First-principles data

We ran DFT-r2SCAN on hexagonal Mg3Cu4Ge2 (magnesium copper germanide) in P-62m and found that its hyperbolic bandwidth is 0.00 eV and its mean ε2 over 800–2500 nm (interband only, no Drude term) is 35.